Relaxed structures from a DFT study of interstitial N near the interface of amorphous HfO2 on amorphous In3GaZn2O8

They can include metastable forms and reference structures, such as a clean host or a free molecule. Learned potentials proposed many of the starting structures, and made any amorphous part.

A periodic cell (Ga10Hf40In30NO160Zn20, charge +3), relaxed in r2SCAN:
261
Lattice="11 0 0 0 11 0 0 0 26.6804" pbc="T T T"
O 7.904 0.947 0.006
O 4.23 5.498 0.218
N 7.214 7.296 0.205
In 1.895 9.219 0.191
O 5.185 10.8 0.416
Ga 0.872 4.084 0.747
O 3.631 8.151 0.673
O 10.447 5.354 0.818
In 9.605 1.885 0.957
O 0.703 7.6 1.031
Zn 5.178 1.71 1.08
O 7.03 5.123 1.468
O 7.324 9.618 1.479
In 9.815 9.488 1.805
O 0.848 10.098 1.837
O 0.59 2.612 1.91
O 9.161 7.442 1.933
O 1.978 4.986 2.009
In 3.773 6.367 2.035
In 4.837 9.46 2.017
In 1.861 0.937 2.058
O 3.623 2.105 2.339
In 8.921 5.222 2.324
Zn 7.299 7.873 2.443
Zn 7.301 0.305 2.522
O 9.292 0.385 2.482
Ga 0.889 6.432 2.493
O 6.413 2.126 2.591
Zn 6.017 3.993 2.591
O 9.152 3.154 2.747
O 5.383 7.558 2.818
O 3.174 10.409 2.947
Zn 3.08 3.705 3.32
O 2.297 7.322 3.277
O 4.639 4.947 3.48
O 5.803 10.592 3.607
O 10.648 5.784 3.665
Zn 4.35 0.88 3.806
In 1.679 9.205 3.804
O 10.463 9.11 3.925
Zn 7.839 2.422 4.017
In 0.042 3.392 3.975
O 0.781 1.229 4.2
O 7.99 5.633 4.223
O 7.428 8.154 4.493
In 10.031 0.113 4.583
In 9.425 7.333 4.633
In 5.73 6.517 4.698
O 1.929 3.81 4.842
O 8.06 0.642 4.921
In 6.711 9.86 5.386
O 3.588 1.32 5.451
O 9.818 3.6 5.615
O 7.086 3.088 5.679
Ga 8.136 4.645 5.842
O 3.886 6.851 5.77
O 1.929 9.125 5.853
In 1.629 1.319 6.212
In 2.641 5.196 6.258
O 6.399 5.529 6.346
O 4.818 9.639 6.378
O 10.793 0.093 6.532
O 9.889 8.01 6.519
Ga 3.442 8.394 6.666
Ga 4.309 0.37 6.883
Zn 5.539 3.543 6.895
In 7.671 1.408 6.986
Zn 0.36 9.195 6.995
O 7.558 10.319 7.203
O 5.615 1.529 7.401
O 8.886 5.354 7.39
O 1.015 5.575 7.424
O 3.871 4.187 7.519
In 10.589 4.005 7.677
O 2.755 0.322 7.824
O 0.914 2.338 7.915
Ga 9.157 7.101 7.914
O 9.128 2.328 8.072
Zn 6.453 6.038 8.181
O 2.99 8.083 8.452
In 10.384 0.6 8.579
O 7.554 7.59 8.703
O 6.387 4.057 8.764
O 0.554 9.76 8.874
Zn 1.416 6.705 8.983
In 7.069 9.691 9.116
O 10.415 7.048 9.255
Zn 5.444 1.326 9.435
Zn 2.117 2.079 9.409
In 2.663 9.951 9.488
In 4.371 4.454 9.587
O 4.979 10.399 9.564
O 7.321 1.182 9.675
O 9.105 10.055 9.723
In 8.05 3.355 9.758
O 10.052 4.274 9.789
O 5.349 6.396 9.776
O 4.014 2.451 9.895
O 2.677 5.655 10.176
Ga 10.535 8.806 10.273
O 10.466 1.254 10.519
O 2.3 0.547 10.74
In 3.751 7.364 10.696
Ga 9.792 5.944 10.769
O 1.298 7.932 10.754
O 8.001 5.284 11.149
In 6.993 7.08 11.089
In 8.576 0.588 11.25
O 1.657 3.043 11.18
O 6.622 9.108 11.152
O 9.166 7.695 11.31
O 3.509 9.2 11.543
In 10.619 3.084 11.619
Ga 5.131 10.158 11.554
O 8.502 2.715 11.769
Zn 0.771 0.416 11.88
In 3.559 1.976 11.955
O 4.042 4.118 12.063
In 2.034 4.886 12.075
O 10.815 9.721 12.074
O 5.431 0.925 12.201
O 10.854 5.283 12.173
O 5.219 6.854 12.452
In 1.327 8.358 12.804
Zn 8.085 4.259 12.897
O 8.047 10.714 13.022
In 9.105 8.822 13.09
O 10.791 1.547 13.162
Ga 4.968 5.187 13.197
O 2.302 6.537 13.408
O 2.581 1.043 13.576
O 6.392 4.183 13.722
O 5.171 9.902 13.661
O 1.201 3.948 13.927
O 7.634 7.633 13.897
O 10.645 7.569 13.927
Zn 5.788 8.07 13.933
Hf 6.341 0.462 14.174
Zn 3.354 10.412 14.343
O 9.198 4.688 14.422
Hf 0.011 5.646 14.373
Zn 9.733 0.81 14.678
Hf 1.154 2.091 14.695
O 2.204 8.823 14.712
O 5.177 1.988 15.029
O 4.32 5.346 14.961
Hf 3.087 6.977 15.343
O 0.439 0.037 15.392
O 8.041 0.473 15.379
Zn 8.264 6.737 15.443
O 4.834 8.03 15.635
O 10.389 2.525 15.68
Hf 5.81 3.929 15.678
O 1.472 5.875 15.923
O 5.812 10.851 16.176
O 2.42 2.473 16.253
O 6.979 5.464 16.324
O 9.965 6.01 16.297
O 3.086 10.805 16.301
O 7.47 2.846 16.358
Hf 9.21 3.953 16.458
Hf 1.329 9.802 16.611
Hf 4.319 1.306 16.816
O 7.579 8.037 16.906
Hf 5.753 9.009 17.139
Hf 7.744 0.979 17.299
O 4.718 3.433 17.298
O 2.475 7.869 17.311
O 10.773 8.369 17.292
Hf 0.58 6.498 17.642
O 9.454 10.757 17.633
O 0.015 4.121 17.7
Hf 1.908 3.355 17.942
Hf 8.99 8.883 18.197
O 5.932 1.322 18.337
O 9.17 2.108 18.317
O 8.489 4.674 18.332
Hf 6.934 6.082 18.252
O 5.227 7.449 18.36
O 7.184 10.062 18.487
O 1.264 10.657 18.482
O 4.431 9.935 18.568
O 3.344 1.966 18.677
O 2.113 5.233 18.718
O 0.863 2.09 19.133
Hf 10.431 0.596 19.235
Hf 3.468 8.175 19.224
O 5.826 4.937 19.299
Hf 5.237 3.061 19.381
O 8.183 7.309 19.36
Hf 9.905 3.716 19.494
O 10.582 5.957 19.465
O 1.363 7.768 19.695
Hf 2.489 0.653 19.999
O 9.948 9.435 19.953
Hf 5.898 10.684 20.038
O 6.842 2.687 20.527
Hf 1.414 5.827 20.59
O 3.5 6.675 20.616
O 4.543 1.054 20.72
O 2.704 9.685 20.72
O 9.79 1.978 20.76
Hf 9.201 6.59 20.91
O 0.605 0.191 20.989
O 0.502 3.994 20.967
O 8.833 4.684 21.036
O 5.146 9.081 21.023
O 4.179 3.685 21.055
Hf 0.642 9.121 21.15
O 7.356 10.757 21.388
O 2.296 1.885 21.673
O 10.963 7.041 21.856
Hf 0.347 2.172 22.032
Hf 4.241 5.462 22.045
Hf 7.411 3.643 22.087
O 7.979 7.675 22.122
O 6.257 5.362 22.169
O 2.136 5.707 22.499
Hf 3.851 9.115 22.542
Hf 4.12 2.138 22.558
Hf 8.131 9.615 22.722
O 1.874 8.582 22.818
O 10.144 9.458 22.824
O 4.088 0.011 23.106
O 6.116 2.507 23.301
O 4.738 7.285 23.303
O 8.784 2.654 23.382
O 3.897 4.071 23.513
O 8.336 5.297 23.646
Hf 6.908 6.683 23.64
O 0.612 0.667 23.745
Hf 1.137 6.921 23.723
O 0.419 3.246 23.789
O 7.149 8.738 24.314
O 8.569 10.963 24.369
O 3.285 1.905 24.579
Hf 9.71 4.112 24.585
Hf 7.41 1.842 24.75
Hf 10.486 10.283 24.709
O 10.602 6.05 24.847
O 6.109 0.254 24.857
O 3.765 9.13 24.882
O 5.685 5.612 24.976
O 2.547 6.356 25.028
Hf 4.125 0.087 25.202
Hf 1.18 1.875 25.284
O 0.56 8.529 25.281
Hf 3.936 3.982 25.48
Hf 4.239 7.15 25.485
O 8.144 3.484 25.76
O 7.922 6.741 25.988
Hf 7.29 10.098 26.107
O 10.847 0.576 26.245
O 5.447 2.841 26.191
O 10.657 3.103 26.191
O 2.183 3.479 26.276
O 9.292 9.157 26.326
Zn 6.642 4.541 26.377
O 2.44 0.3 26.476
Hf 10.202 7.192 26.486
O 6.157 7.831 26.467

A periodic cell (Ga10Hf40In30NO160Zn20, charge +3), relaxed in r2SCAN:
261
Lattice="11 0 0 0 11 0 0 0 26.6804" pbc="T T T"
N 5.496 5.75 0.156
Zn 6.945 3.067 0.307
In 1.636 9.346 0.267
O 4.957 10.924 0.524
O 4.451 5.132 0.632
Ga 0.764 4.098 0.724
O 3.373 8.159 0.668
O 10.482 5.432 0.908
In 9.645 1.762 0.973
O 0.264 7.874 1.154
Zn 4.767 1.704 1.276
O 6.955 4.734 1.317
Zn 6.846 7.584 1.366
O 7.379 9.638 1.368
O 8.707 7.256 1.497
In 9.563 9.34 1.752
O 0.517 2.681 1.946
O 1.926 5.109 1.917
O 0.643 10.265 1.917
In 4.71 9.491 1.984
In 3.54 6.517 2.216
Zn 7.152 0.334 2.3
In 1.703 1.002 2.314
O 6.4 2.233 2.347
In 8.761 5.237 2.262
Ga 0.607 6.453 2.359
O 9.157 0.351 2.467
O 3.453 2.133 2.601
O 9.072 3.169 2.735
O 5.32 7.567 2.655
Zn 5.896 4.08 2.783
O 3.033 10.362 2.997
O 1.967 7.327 3.304
Zn 2.931 3.827 3.358
O 5.709 10.661 3.526
O 4.506 5.044 3.564
O 10.384 5.881 3.62
In 1.399 9.216 3.747
Zn 7.729 2.403 3.95
O 10.162 9.05 3.852
Zn 4.16 0.726 3.985
In 10.882 3.461 4.005
O 7.733 5.572 4.158
O 0.612 1.266 4.256
In 9.855 0.088 4.528
In 5.694 6.613 4.709
In 9.151 7.33 4.673
O 1.735 4.031 4.791
O 7.206 8.11 4.775
O 7.917 0.679 4.92
In 6.582 9.937 5.359
O 3.406 1.373 5.549
O 6.925 3.092 5.604
O 9.657 3.616 5.627
O 3.754 6.974 5.621
Ga 7.979 4.641 5.839
O 1.764 9.347 5.774
In 2.548 5.308 6.248
In 1.456 1.104 6.273
O 4.666 9.759 6.298
O 6.266 5.529 6.375
O 10.569 0.035 6.506
O 9.817 7.948 6.525
Ga 3.284 8.512 6.53
Zn 5.423 3.593 6.892
Ga 4.194 0.438 6.973
In 7.56 1.454 6.962
Zn 0.238 9.161 7.008
O 7.414 10.372 7.209
O 5.513 1.596 7.427
O 8.778 5.332 7.39
O 3.775 4.291 7.512
O 0.934 5.556 7.465
In 10.516 3.982 7.661
O 2.658 0.283 7.928
O 0.79 2.256 7.921
Ga 9.106 7.054 7.938
O 9.022 2.342 8.066
Zn 6.335 6.061 8.203
O 2.787 8.102 8.248
In 10.239 0.587 8.572
O 7.502 7.565 8.741
O 6.3 4.086 8.787
O 0.436 9.78 8.853
Zn 1.43 6.731 8.984
In 6.984 9.676 9.104
O 10.378 7.038 9.275
Zn 2.077 1.944 9.37
Zn 5.388 1.318 9.461
In 4.28 4.472 9.58
In 2.574 9.783 9.55
O 4.932 10.384 9.585
O 7.258 1.225 9.695
O 9.007 10.042 9.735
In 7.978 3.373 9.767
O 10.011 4.253 9.783
O 5.259 6.428 9.85
O 3.945 2.449 9.871
O 2.624 5.683 10.236
Ga 10.471 8.812 10.264
O 10.401 1.213 10.521
O 1.308 8.061 10.694
O 2.291 0.46 10.757
Ga 9.787 5.92 10.775
In 7.001 7.078 11.02
In 3.765 7.206 11.13
In 8.49 0.58 11.249
O 1.641 2.976 11.188
O 7.993 5.27 11.16
O 6.61 9.099 11.165
O 9.153 7.673 11.341
In 10.592 3.048 11.576
O 3.513 9.164 11.626
Ga 5.122 10.134 11.572
Zn 0.733 0.402 11.842
O 8.485 2.702 11.775
In 3.553 1.926 11.927
O 4.062 4.097 12.063
In 2.028 4.809 12.098
O 10.791 9.713 12.088
O 5.43 0.894 12.222
O 10.866 5.254 12.171
O 5.403 6.791 12.564
In 1.366 8.395 12.785
Zn 8.086 4.241 12.899
O 8.047 10.698 13.029
In 9.139 8.811 13.115
O 10.852 1.546 13.165
Ga 5.005 5.11 13.238
O 2.6 6.624 13.19
O 2.661 1.026 13.61
O 5.216 9.861 13.685
O 6.427 4.121 13.779
O 10.739 7.535 13.878
O 1.268 3.972 13.961
Zn 5.885 8.059 14.029
O 7.738 7.724 14.098
Hf 6.395 0.408 14.204
O 9.224 4.636 14.411
Hf 0.007 5.625 14.366
Zn 3.411 10.384 14.366
Zn 9.827 0.765 14.676
Hf 1.231 2.078 14.684
O 2.254 8.799 14.711
O 4.362 5.311 14.988
O 5.256 1.951 15.085
Hf 3.194 6.998 15.317
O 0.548 0.01 15.401
O 8.142 0.407 15.388
Zn 8.323 6.732 15.573
O 10.475 2.463 15.678
Hf 5.88 3.92 15.739
O 4.923 8.009 15.729
O 1.538 5.945 15.83
O 2.532 2.409 16.23
O 5.897 10.761 16.189
O 10.045 5.972 16.265
O 7.543 2.807 16.352
Hf 9.286 3.892 16.412
O 7.021 5.444 16.401
O 3.192 10.704 16.359
Hf 1.387 9.761 16.642
Hf 4.395 1.234 16.805
O 7.688 7.943 17.086
Hf 7.881 0.922 17.291
O 2.561 7.817 17.317
O 10.872 8.287 17.344
Hf 5.894 8.966 17.266
O 4.739 3.483 17.366
O 0.206 4.142 17.601
Hf 0.675 6.407 17.63
O 9.6 10.679 17.662
Hf 2.072 3.321 17.917
O 8.688 4.644 18.228
O 6.004 1.309 18.266
O 9.287 2.061 18.281
Hf 9.131 8.811 18.329
Hf 7.13 6.016 18.371
O 5.339 7.324 18.406
O 7.323 10.08 18.512
O 1.42 10.614 18.51
O 3.434 1.893 18.664
O 2.268 5.21 18.743
O 4.657 9.819 18.761
O 0.94 2.1 19.071
Hf 3.562 8.099 19.169
Hf 10.551 0.526 19.273
Hf 5.274 3.017 19.367
Hf 10.125 3.661 19.41
O 6.155 4.789 19.529
O 10.748 5.884 19.524
O 8.399 7.183 19.492
O 1.532 7.727 19.793
Hf 2.62 0.596 20.035
O 10.181 9.382 19.966
Hf 6.264 0.007 20.117
O 6.848 2.263 20.443
Hf 1.587 5.771 20.637
O 4.59 1.084 20.731
O 9.94 1.951 20.71
O 8.796 4.487 20.739
O 3.779 6.756 20.679
O 2.996 9.646 20.801
O 0.773 0.123 21.012
O 0.574 4.002 21.025
O 8.005 10.91 21.045
O 4.298 3.75 21.052
Hf 9.391 6.349 21.123
Hf 0.802 9.04 21.247
O 2.341 1.948 21.608
O 5.854 9.591 21.641
Hf 7.487 3.472 21.862
O 0.197 6.942 21.948
Hf 0.395 2.145 22.061
Hf 4.492 5.525 22.093
O 8.074 7.615 22.059
Hf 4.134 2.207 22.53
O 6.464 5.18 22.502
O 2.4 5.627 22.528
Hf 8.089 9.595 22.478
Hf 4.08 9.291 22.591
O 10.163 9.365 22.741
O 2.1 8.496 22.875
O 8.953 5.45 23.044
O 6.183 2.284 23.102
O 4.024 0.186 23.165
O 8.848 2.667 23.168
O 4.977 7.292 23.446
O 4.195 4.093 23.54
O 0.588 0.652 23.709
Hf 7.349 6.667 23.722
O 0.363 3.235 23.811
Hf 1.428 6.806 23.82
O 7.304 8.683 24.207
O 8.58 10.92 24.165
Hf 7.522 1.692 24.494
O 3.135 2.076 24.512
Hf 9.651 4.226 24.51
Hf 10.471 10.188 24.587
O 3.783 9.371 24.81
O 6.117 0.184 24.873
O 10.98 5.871 24.918
O 2.934 6.198 25.156
O 0.595 8.472 25.225
Hf 4.12 0.381 25.276
Hf 1.043 1.868 25.289
O 7.913 3.507 25.347
Hf 3.766 3.965 25.423
O 8.41 6.318 25.399
Hf 4.357 7.646 25.453
O 5.634 5.446 25.599
Hf 7.264 9.876 25.948
O 10.742 0.518 26.171
O 5.07 2.619 26.237
O 10.497 3.121 26.206
O 9.266 9.145 26.16
O 2.061 3.471 26.292
Hf 10.018 7.107 26.281
O 2.33 0.333 26.38
O 6.006 8.282 26.382
O 7.841 1.15 26.61

A periodic cell (Ga10Hf40In30NO160Zn20, charge +3), relaxed in r2SCAN:
261
Lattice="11 0 0 0 11 0 0 0 26.6804" pbc="T T T"
O 4.339 5.497 0.207
In 1.882 9.229 0.227
O 5.199 10.8 0.42
O 3.652 8.155 0.646
Ga 0.819 4.108 0.731
O 10.456 5.403 0.853
In 9.619 1.868 0.976
Zn 5.247 1.721 1.06
O 0.601 7.702 1.103
O 7.373 9.657 1.472
O 7.006 4.91 1.644
O 8.955 7.404 1.716
In 9.784 9.461 1.784
O 0.598 2.625 1.891
O 0.821 10.15 1.854
In 1.887 0.962 2.014
O 1.979 5.025 1.959
In 3.789 6.358 2.019
In 4.809 9.475 2.02
O 3.637 2.144 2.308
In 8.894 5.234 2.346
O 9.293 0.374 2.492
Ga 0.88 6.45 2.485
Zn 7.258 7.95 2.491
Zn 7.304 0.278 2.582
O 6.345 2.031 2.703
O 9.175 3.148 2.774
Zn 5.938 3.89 2.771
O 5.374 7.564 2.815
O 3.167 10.442 2.926
O 2.306 7.355 3.227
Zn 3.023 3.723 3.277
O 4.581 4.962 3.53
O 10.614 5.854 3.65
O 5.784 10.537 3.628
Zn 4.384 0.918 3.789
In 1.649 9.229 3.754
O 10.4 9.06 3.883
Zn 7.872 2.42 4.037
In 0.021 3.358 3.991
O 0.755 1.23 4.211
O 7.998 5.653 4.276
O 7.419 8.159 4.507
In 10.018 0.079 4.57
In 5.712 6.517 4.706
In 9.406 7.316 4.71
O 1.896 3.853 4.804
O 8.049 0.63 4.929
O 3.567 1.295 5.439
In 6.685 9.851 5.411
O 9.801 3.607 5.628
O 7.067 3.093 5.68
O 3.854 6.862 5.738
O 1.893 9.175 5.799
Ga 8.119 4.646 5.874
In 1.609 1.247 6.216
In 2.626 5.202 6.242
O 6.376 5.541 6.368
O 4.797 9.631 6.391
O 10.758 0.062 6.526
O 9.873 8.011 6.573
Ga 3.394 8.408 6.619
Ga 4.288 0.364 6.883
Zn 5.521 3.543 6.91
In 7.652 1.401 6.989
Zn 0.368 9.181 7.013
O 7.542 10.312 7.217
O 5.595 1.526 7.397
O 8.878 5.341 7.42
O 1.007 5.558 7.428
O 3.852 4.199 7.515
In 10.592 3.988 7.681
O 2.746 0.293 7.845
O 0.899 2.3 7.91
Ga 9.146 7.08 7.958
O 9.111 2.323 8.072
Zn 6.376 6.055 8.199
O 2.896 8.076 8.366
In 10.36 0.585 8.573
O 7.533 7.568 8.737
O 6.354 4.07 8.777
O 0.53 9.762 8.88
Zn 1.446 6.715 8.973
In 7.047 9.682 9.127
O 10.425 7.035 9.281
Zn 5.425 1.311 9.432
Zn 2.122 2.007 9.388
In 2.656 9.863 9.515
In 4.327 4.455 9.588
O 4.98 10.382 9.579
O 7.304 1.182 9.667
In 8.029 3.357 9.75
O 9.082 10.039 9.729
O 10.045 4.259 9.792
O 5.285 6.414 9.813
O 3.999 2.441 9.889
O 2.64 5.646 10.212
Ga 10.525 8.804 10.277
O 10.45 1.227 10.516
O 2.304 0.499 10.736
O 1.323 7.985 10.747
Ga 9.79 5.926 10.78
In 6.99 7.071 11.047
In 3.724 7.267 10.955
In 8.55 0.577 11.245
O 1.651 2.999 11.189
O 7.994 5.27 11.151
O 6.642 9.104 11.181
O 9.159 7.676 11.323
In 10.604 3.058 11.594
O 3.528 9.188 11.577
Ga 5.141 10.143 11.563
O 8.488 2.701 11.756
Zn 0.766 0.401 11.867
In 3.553 1.944 11.947
O 4.042 4.099 12.066
In 2.02 4.832 12.107
O 10.796 9.713 12.085
O 5.43 0.909 12.214
O 10.85 5.26 12.183
O 5.301 6.815 12.502
In 1.31 8.353 12.812
Zn 8.049 4.227 12.888
O 8.057 10.725 13.037
In 9.097 8.815 13.093
O 10.788 1.537 13.152
Ga 4.965 5.146 13.223
O 2.489 6.591 13.278
O 2.576 1.02 13.577
O 5.173 9.883 13.677
O 6.379 4.135 13.753
O 10.657 7.528 13.903
O 1.202 3.952 13.953
O 7.66 7.681 13.993
Zn 5.809 8.064 13.972
Hf 6.336 0.443 14.194
Zn 3.349 10.389 14.343
O 9.161 4.64 14.419
Hf 10.948 5.607 14.374
Zn 9.721 0.779 14.655
Hf 1.142 2.066 14.689
O 2.188 8.804 14.712
O 4.303 5.317 14.976
O 5.163 1.96 15.052
Hf 3.097 6.974 15.32
O 0.431 0.01 15.382
O 8.04 0.445 15.394
Zn 8.246 6.735 15.508
O 10.38 2.491 15.669
Hf 5.794 3.91 15.711
O 4.835 8.008 15.664
O 1.447 5.918 15.868
O 2.41 2.426 16.245
O 5.809 10.809 16.186
O 9.941 5.979 16.285
O 3.077 10.758 16.308
O 7.447 2.815 16.369
Hf 9.191 3.908 16.448
O 6.955 5.445 16.351
Hf 1.306 9.778 16.617
Hf 4.304 1.261 16.815
O 7.576 7.982 16.998
Hf 5.76 8.98 17.186
Hf 7.746 0.941 17.308
O 4.659 3.426 17.311
O 2.463 7.853 17.313
O 10.756 8.327 17.325
Hf 0.556 6.447 17.635
O 9.456 10.715 17.645
O 0.044 4.13 17.652
Hf 1.932 3.336 17.928
O 5.908 1.302 18.316
O 9.182 2.084 18.293
O 8.519 4.643 18.296
Hf 6.975 6.055 18.294
Hf 8.995 8.846 18.274
O 5.221 7.412 18.389
O 7.19 10.05 18.508
O 1.271 10.65 18.481
O 4.446 9.903 18.602
O 3.329 1.927 18.674
O 2.109 5.224 18.712
O 0.847 2.109 19.12
Hf 10.438 0.572 19.233
Hf 3.438 8.149 19.187
O 5.869 4.884 19.326
Hf 5.2 3.033 19.372
O 8.249 7.231 19.43
Hf 9.952 3.687 19.462
O 10.581 5.919 19.508
O 1.348 7.756 19.718
Hf 2.497 0.63 20.02
O 9.964 9.475 19.979
Hf 5.934 10.74 20.06
O 6.801 2.556 20.489
Hf 1.42 5.813 20.595
O 3.51 6.672 20.599
O 4.518 1.06 20.73
O 9.797 1.952 20.748
O 2.736 9.659 20.722
O 8.783 4.572 20.928
O 0.633 0.179 20.993
O 0.495 3.99 20.99
Hf 9.207 6.48 21.044
O 4.18 3.69 21.06
O 5.257 9.178 21.128
Hf 0.651 9.107 21.173
O 7.446 10.864 21.336
O 2.285 1.904 21.665
O 10.986 7.022 21.896
Hf 0.338 2.16 22.029
Hf 7.381 3.569 21.997
Hf 4.261 5.483 22.036
O 7.972 7.776 22.024
O 6.288 5.334 22.163
O 2.166 5.694 22.503
Hf 4.097 2.157 22.571
Hf 3.886 9.146 22.552
Hf 8.128 9.687 22.683
O 1.897 8.587 22.833
O 10.145 9.465 22.836
O 4.051 0.056 23.124
O 4.755 7.286 23.248
O 6.087 2.496 23.263
O 8.734 2.698 23.364
O 8.561 5.502 23.36
O 3.949 4.111 23.538
Hf 6.964 6.751 23.519
O 0.602 0.69 23.736
Hf 1.2 6.919 23.739
O 0.376 3.259 23.78
O 7.052 8.803 24.214
O 8.565 10.986 24.37
Hf 9.668 4.189 24.522
O 3.257 1.947 24.597
Hf 10.481 10.294 24.708
Hf 7.36 1.94 24.781
O 6.102 0.313 24.872
O 10.702 6.031 24.877
O 3.851 9.149 24.856
O 5.814 5.771 24.969
O 2.655 6.369 25.032
Hf 4.124 0.117 25.21
Hf 1.128 1.922 25.263
O 0.586 8.536 25.291
Hf 3.897 3.993 25.49
Hf 4.328 7.199 25.469
O 8.033 3.698 25.626
O 8.144 6.895 25.721
Hf 7.308 10.11 26.062
O 10.855 0.61 26.238
O 5.447 2.866 26.167
O 10.575 3.146 26.175
O 2.132 3.523 26.254
O 9.317 9.23 26.3
O 2.447 0.291 26.487
Zn 6.557 4.661 26.51
Hf 10.194 7.21 26.453
N 7.17 6.912 26.567
O 6.456 7.954 26.554
O 7.891 1.035 26.675
